Simulation summary

Task: estimate the RPBE//r2SCAN+rVV10 result for the reaction 1/2 F2(g) → F(surface) on F-adsorbed Rh(111) (θ = 4.0 F/nm², initially adsorbate-free surface) (0.75 nm² supercell) (remark: r2SCAN+rVV10 missed its lab check; r2SCAN+rVV10's magnetism here may be an artefact).
Answer: mean differential reaction energy over the range from zero to this coverage -2.22 eV and mean energy of reaction for raising the coverage from 1.3 per nm² to this value -2.23 eV

Q: What does HSE06//r2SCAN+rVV10 give for the reaction 1/2 S2(g) → S(surface) on initially bare 4H-SiC(11-20) after adsorption of 0.9 S per nm² (1.07 nm² supercell) (remark: r2SCAN+rVV10 missed its lab check on metals)?
A: The mean differential reaction energy over the range from zero to this coverage is -1.96 eV.

Task: estimate the RPBE//r2SCAN+rVV10 result for the reaction 1/2 O2(g) → O(surface) on rearranged form of bare C54-TiSi2(001), after adsorbing 0.6 O per nm² (1.57 nm² cell) (remark: not checked against measurements; a rebuilt layer, which a real surface needn't reach).
Answer: mean differential reaction energy over the range from zero to this coverage -3.81 eV

Task: estimate the rev-vdW-DF2//r2SCAN+rVV10 result for the reaction HF(g) → HF(surface, split or whole) on β-Si3N4(10-10) with 4.5 NH2 and 4.5 NH per nm², after adsorbing 3.0 HF per nm² (1.32 nm² supercell) (remark: not checked against measurements).
Answer: mean differential reaction energy over the range from zero to this coverage -1.46 eV and mean energy of reaction for raising the coverage from 1.5 per nm² to this value -1.41 eV